First-principles data

formula  case  theory  remark  result
the aqueous cleavage of the Mo-O bond of MoO2(OH)-OMoO2OH (a cluster model of MoO3) by F⁻  4 further explicit waters, etchant at 1 mol/L, a path on which the metal first binds the new group  PBE0-D3(BJ)/SMD//B3LYP-D4  this method missed its lab check; the metal has fewer neighbors than in many solids, so may react far more easily than its film; the metal may hold too few waters; ωB97M-V's barriers on metals are below measured ones; forms with a further bridge, which can be much lower, were left out  effective activation Gibbs energy at 25 °C (maximum rise above the lowest preceding minimum, reactants included) 27.7 kJ mol⁻¹; log10 of the Eyring rate constant per bond (s⁻¹) at 25 °C and 1 M etchant 7.9
reaction of the HF2⁻ anion with Ge(OH)3–OGe(OH)3 (model compound for GeO2) that cleaves the Ge–O linkage in water  6 further explicit waters, etchant at 1 mol/L, associative path  ωB97M-V/C-PCM//B3LYP-D4  this method missed its lab check  effective activation Gibbs energy at 25 °C (maximum rise above the lowest preceding minimum, reactants included) 17.8 kJ mol⁻¹; log10 of the Eyring rate constant per bond (s⁻¹) at 25 °C and 1 M etchant 9.7
aqueous oxidation of the Si-Sb bond of SiH2(OH)-SbH2 (a cluster model of antimony-doped silicon) by H2O2 with F⁻  3 further explicit waters, etchant at 1 mol/L, its parts already together, multistep oxidation  PBE0-D3(BJ)/SMD//B3LYP-D4  this method missed its lab check  effective activation Gibbs energy at 25 °C (maximum rise above the lowest preceding minimum, reactants included) 66.4 kJ mol⁻¹; log10 of the pseudo-first-order Eyring rate constant per bond in s⁻¹ at 25 °C and 1 mol/L preassociated etchant 1.2
the aqueous cleavage of the Si-Ge bond of SiH2(OH)-Ge(SiH3)3 (a cluster model of SiGe) by HF2⁻  3 further explicit waters, etchant at 1 mol/L, associative path  PBE0-D3(BJ)/SMD//B3LYP-D4  this method missed its lab check; rough, as its top isn't a saddle; ωB97M-V's barriers for Ge and SiGe are far above those from measured etch rates  effective activation Gibbs energy at 25 °C (maximum rise above the lowest preceding minimum, reactants included) 45.2 kJ mol⁻¹; log10 of the Eyring rate constant per bond (s⁻¹) at 25 °C and 1 M etchant 4.9
the aqueous cleavage of the Si-O bond of Si(OH)2-O in the ring Si(OH)2O(SiH2O)3 (a cluster model of SiO2) by HF with HCl  3 further explicit waters, etchant at 1 mol/L, its parts already together, associative path  ωB97M-V/C-PCM//B3LYP-D4  this method missed its lab check  effective activation Gibbs energy at 25 °C (maximum rise above the lowest preceding minimum, reactants included) 58.0 kJ mol⁻¹; log10 of the pseudo-first-order Eyring rate constant per bond in s⁻¹ at 25 °C and 1 mol/L preassociated etchant 2.6
Si–Ge bond oxidation by aqueous H2O2/HF in the Si(OH)3-GeH3 cluster model of SiGe  3 further explicit waters, etchant at 1 mol/L, its parts already together, an alternative to the lowest path found, multistep oxidation  LC-ωPBE-D3(BJ)/SMD//B3LYP-D4  this method missed its lab check; ωB97M-V's barriers for Ge and SiGe are far above those from measured etch rates  effective activation Gibbs energy at 25 °C (maximum rise above the lowest preceding minimum, reactants included) 134.1 kJ mol⁻¹
reaction of H3PO4 with Sb(OH)2-OSb(OH)2 in water that cleaves its Sb-O bond (cluster model of the native oxide of an III-V compound of Sb)  3 further explicit waters, etchant at 1 mol/L, associative path  PBE0-D3(BJ)/SMD//B3LYP-D4  this method missed its lab check  effective activation Gibbs energy at 25 °C (maximum rise above the lowest preceding minimum, reactants included) 16.9 kJ mol⁻¹; log10 of the Eyring rate constant per bond (s⁻¹) at 25 °C and 1 M etchant 9.8
wet-etch step in which aqueous HF cleaves the Si-H bond on silicon (modeled as the cluster Si(SiH3)3-H)  2 further explicit waters, etchant at 1 mol/L, an alternative to the lowest path found, direct path with no adduct  ωB97M-V/C-PCM//B3LYP-D4  this method missed its lab check  effective activation Gibbs energy at 25 °C (maximum rise above the lowest preceding minimum, reactants included) 168.0 kJ mol⁻¹
the aqueous cleavage of the Ge-Si bond of GeH(OH)2-SiH3 (a cluster model of SiGe) by HF2⁻ with NH4⁺  3 further explicit waters, etchant at 1 mol/L, its parts already together, an alternative to the lowest path found, associative path  PBE0-D3(BJ)/SMD//B3LYP-D4  this method missed its lab check; rough, as a constrained structure stands in for a saddle; ωB97M-V's barriers for Ge and SiGe are far above those from measured etch rates  effective activation Gibbs energy at 25 °C (maximum rise above the lowest preceding minimum, reactants included) 151.2 kJ mol⁻¹
acid hydrolysis of the Si–C bond in the low-k organosilicate cluster model Si(OH)3-CH3 by aqueous H3O⁺  1 further explicit water, etchant at 1 mol/L, dissociative path  LC-ωPBE-D3(BJ)/SMD//B3LYP-D4  this method missed its lab check; with so few waters the barrier may be far off  effective activation Gibbs energy at 25 °C (maximum rise above the lowest preceding minimum, reactants included) 162.0 kJ mol⁻¹; log10 of the Eyring rate constant per bond (s⁻¹) at 25 °C and 1 M etchant -15.6
Si-O bond-breaking step in wet etching of Ti silicate by aqueous HF2⁻ (cluster model SiF3-OTi(OH)3)  3 further explicit waters, etchant at 1 mol/L, an alternative to the lowest path found, associative path  PBE0-D3(BJ)/SMD//B3LYP-D4  this method missed its lab check; the metal has fewer neighbors than in many solids, so may react far more easily than its film; the metal may hold too few waters; forms with a further bridge, which can be much lower, were left out  effective activation Gibbs energy at 25 °C (maximum rise above the lowest preceding minimum, reactants included) 61.8 kJ mol⁻¹
aqueous cleavage of the Si-Si bond of Si(OH)-Si at a corner of a ten-atom cage cut from silicon and capped with H, as on a (111) face (a cluster model of silicon) by HF with H3O⁺  3 further explicit waters, etchant at 1 mol/L, its parts already together, associative path  ωB97M-V/C-PCM//B3LYP-D4  this method missed its lab check; a lower path may exist  effective activation Gibbs energy at 25 °C (maximum rise above the lowest preceding minimum, reactants included) 126.9 kJ mol⁻¹; log10 of the pseudo-first-order Eyring rate constant per bond in s⁻¹ at 25 °C and 1 mol/L preassociated etchant -9.4